DFT results

Q: What does PBEsol on HSE06 geometries give for a boron–manganese defect pair (B_Ga–Mn_Ga) in wurtzite GaN (P63mc) (charge +2, spin 1, about Cs symmetry, nucleus: Ga with 4 N at 1.93 to 2.02 Å, 3.2 Å from the atom with the most spin, mean of 2 alike)?
A: The e²qQ/h for ⁶⁹Ga is 23.1 MHz and the spin density integrated over the atom's Voronoi cell is 0.007 electrons.

Task: estimate the DD-PBE0 on HSE06 geometries result for strontium on the gallium site in β-Ga2O3 (charge +1, spin 1, on the Ga site with 6 O at a mean 2.00 Å, about Cs symmetry, nucleus: Ga with 6 O at 1.93 to 2.07 Å, 2.07 Å from the atom with the most spin, mean of 2 alike) (remark: a lower, rearranged state exists).
Answer: e²qQ/h for ⁶⁹Ga 15.3 MHz and spin density integrated over the atom's Voronoi cell -0.003 electrons